formula; space group; functional; remark; formation energy referenced to the P-62m phases of Y3Ag3Si2Ge and Y3Pd3Si2Ge [meV per atom]
Y3AgPd2Si2Ge; Amm2; MS-B86bl; doubtful: it includes the strain energy of another functional's geometry; 5.970